Computed values

Formula; Symmetry; System; Theory; Remark; Result
In2AlGaS4; No. 5; C2 atomic arrangement with 33% mixed pairs; MS-B86bl; -; calculated electronic band gap 0.8 eV
Fe3CoPdMn; P3m1; at 5 GPa; PBEsol; -; "mean density of states in a window of roughly ±0.2 eV centred on E_F 1.330 states/eV per atom; spin polarisation of the electronic states near the Fermi level -3.58 %; maximum spin magnetic moment on a single atom 2.639 μB"
Nb4HgAlC2; No. 187; -; optB88-vdW; doubtful: it includes the strain energy of another functional's geometry; formation energy per atom -0.6 eV/atom
Zr6SiAs2; No. 189; lattice parameters set to Zr6SiSb2 values; HSE06; -; calculated electronic band gap 0.0 eV
HgBe2Zn2STe4; No. 1; -; r2SCAN; -; electron band mass 0.17 m₀
SiZr3O8; No. 115; -; MACE-MPA-0 (machine-learned potential); -; mean atomic volume 11 Å³ per atom
Nb2AlW12; No. 87; [110]–[001] shear strain: +4.5%; HSE06; -; calculated electronic band gap 0.0 eV
In3S; No. 44; -; LDA; doubtful: it relaxed to a cell whose proportions differ from the given one's by over 8%; mean atomic volume 24 Å³ per atom
TiSiGe; No. 43; +3% axial strain in the [100] direction; r2SCAN; -; "longest Si bond length in the first coordination shell 2.904 Å; mean transverse normal strain -0.367 %"
Pt2AgIn4; No. 166; -; optB88-vdW; -; calculated electronic band gap 0.0 eV
Ba2PbTe3; No. 164; -; mBEEF; -; mean atomic volume 41 Å³ per atom
Mn3Zn11; No. 71; biaxial ε_∥ = -3%, (001) plane; LDA; -; total magnetic moment per atom 0.5 μB/atom
Au3AsSe3; No. 161; -; PBEsol; -; calculated minimum vertical band gap 0.733 eV
Na2LiSbSe4; No. 82; -; PBEsol; doubtful; lattice parameter c 7.985 Å
LaTaN2O; P4mm; -; SevenNet-l3i5+D3(BJ) (machine-learned potential); -; incompressibility 169 GPa
WCo4Cu; No. 216; -; SevenNet-l3i5 (machine-learned potential); without LO-TO splitting; highest phonon wavenumber at q = 0 (without LO–TO splitting) 513 cm⁻¹